First-principles data

gas-phase dissociative electron attachment e⁻ + InMe3(C2H4) → InMe2(C2H4)⁻ (as loosely held pieces) + CH3
functional: r²SCAN-D4//ωB97X-D3(BJ)
remark: not checked against measurements
thermodynamic threshold energy at 0 K: 1.39 eV

the gas-phase dissociative ionization e⁻ + AsCl2(NiPr2) → AsCl2⁺ + NiPr2 + 2 e⁻
functional: r²SCAN-D4//ωB97X-D3(BJ)
remark: not checked against measurements
thermodynamic threshold energy at 0 K: 10.95 eV

OAc⁻ + Cr(OAc)<sub>2</sub> fragmentation channel in DEA to gaseous Cr(OAc)<sub>3</sub>
functional: B2GP-PLYP-D3(BJ)//ωB97X-D3(BJ)
remark: not checked against measurements
thermodynamic threshold energy at 0 K: 0.29 eV

gas-phase ion-pair formation e⁻ + AsMe2(NEt2) → AsMe2⁻ + NEt2⁺ (rearranged) + e⁻
functional: PBE0-D3(BJ)//ωB97X-D3(BJ)
remark: not checked against measurements
thermodynamic threshold energy at 0 K: 6.84 eV

gas-phase dissociative electron attachment e⁻ + CrCp(CO)(NO) → Cr(CO)(NO) + Cp⁻
functional: ωB97M-V//ωB97X-D3(BJ)
remark: not checked against measurements; spin-contaminated
thermodynamic threshold energy at 0 K: 1.84 eV

the gas-phase dissociative electron attachment e⁻ + Ni(CO)2(NCMe) → Ni(CO)(NCMe)⁻ (rearranged) + CO, NCMe: acetonitrile
functional: CCSD(T)//ωB97X-D3(BJ)
remark: not checked against measurements; some of this molecule's thresholds have a large triples correction; spin-contaminated
thermodynamic threshold energy at 0 K: 0.91 eV

the gas-phase dissociative ionization e⁻ + Fe(CO)3(PH3) → Fe(CO)3 + PH3⁺ + 2 e⁻
functional: CCSD(T)//ωB97X-D3(BJ)
remark: not checked against measurements; some of this molecule's thresholds have a large triples correction; a ground state's spin is unsure; spin-contaminated
thermodynamic threshold energy at 0 K: 11.19 eV

gas-phase dissociative ionization e⁻ + Ni(MeCp)F → Ni(MeCp) + F⁺ + 2 e⁻
functional: CCSD(T)//ωB97X-D3(BJ)
remark: not checked against measurements
thermodynamic threshold energy at 0 K: 22.62 eV

the gas-phase ion-pair formation e⁻ + MgCp2(NH3) → MgCp(NH3)⁺ + Cp⁻ + e⁻
functional: PBE0-D3(BJ)//ωB97X-D3(BJ)
remark: not checked against measurements
thermodynamic threshold energy at 0 K: 6.28 eV

the gas-phase dissociative electron attachment e⁻ + As(NEtMe)2(OH) → As(NEtMe)(OH)⁻ + NEtMe
functional: B2GP-PLYP-D3(BJ)//ωB97X-D3(BJ)
remark: not checked against measurements
thermodynamic threshold energy at 0 K: 1.75 eV

electron-attachment-induced dissociation of gaseous MoO<sub>2</sub>Cl<sub>2</sub>(thf) into O and a loose complex of fragments with overall formula MoOCl<sub>2</sub>(thf)⁻, thf: tetrahydrofuran
functional: B2GP-PLYP-D3(BJ)//ωB97X-D3(BJ)
remark: not checked against measurements
thermodynamic threshold energy at 0 K: 4.68 eV

the gas-phase dissociative ionization e⁻ + Ru(PF3)5 → Ru(PF3)4 + PF3⁺ + 2 e⁻
functional: ωB97M-V//ωB97X-D3(BJ)
remark: not checked against measurements
thermodynamic threshold energy at 0 K: 13.24 eV